Simulation summary

At the MS2 level, HfCrN2 (P-6) (remark: doubtful: it includes the strain energy of another functional's geometry) shows a ΔH_f of -0.98 eV per atom.
At the PBE level, Mg₂SnGeO₆ (R3, rhombohedral) shows a ΔH_f of -2.07 eV per atom.
According to MACE-MPA-0 (machine-learned potential), FeCo₂Ni (Cmmm, orthorhombic) has a ΔH_f of 0.03 eV per atom.
At the r2SCAN level, TaVW2S8 (Pmm2) (remark: doubtful: it includes the strain energy of another functional's geometry) shows a ΔH_f of -0.99 eV per atom.
According to PBE, Li₂Ca₂AsSb (P4mm, tetragonal) has a ΔH_f of -0.71 eV per atom.
According to MACE-MPA-0 (machine-learned potential), TlInTe₅ (C2, monoclinic) has a ΔH_f of -0.16 eV per atom.
At the PET-MAD-S 1.6 (machine-learned potential) level, K₄GeCS₆ (P6̄2m, hexagonal) shows a ΔH_f of -0.88 eV per atom.
According to SCAN, Hg₂Zn₄Se₅Te (P3m1, trigonal) (remark: doubtful: it includes the strain energy of another functional's geometry) has a ΔH_f of -0.50 eV per atom.